With rev-vdW-DF2, we obtain for the aluminum amidinate Al(iPr-amd)I2 on the CoAl (110) surface terminated by aluminum and cobalt (iPr-amd: N,N'-diisopropylacetamidinate) (remark: an adsorbate has partly split) a change in zero-point vibrational energy (ZPVE) upon adsorption of 0 eV, a Bader charge on the adsorbate (net) of 0.23 e, a work function shift on adsorption at 1 adsorbate per 1.6 nm² of -1.22 eV and an ω<sub>max</sub> of the adsorbate (harmonic) of 3091 cm⁻¹.
Calculations on the aqueous Si-N bond-breaking etch reaction between two HF molecules and the Si(NH<sub>2</sub>)<sub>3</sub>-N(SiH<sub>3</sub>)<sub>2</sub> cluster model of SiN_x (3 more waters included explicitly, 1 mol dm⁻³ etchant with its components already associated, proceeds associatively) with r²SCAN-D4/SMD//B3LYP-D4 (remark: this method missed its lab check; the change with temperature is unreliable; probably overstates the barrier, as another protonated group would leave first; another path, with a much lower barrier, may be taken instead; ωB97M-V's Si-N barriers are far below those from measured etch rates) yield a log10 of the reaction rate per bond in 1/s from the Eyring equation at 80 °C with the preassociated etchant complex at 1 M of 2.3.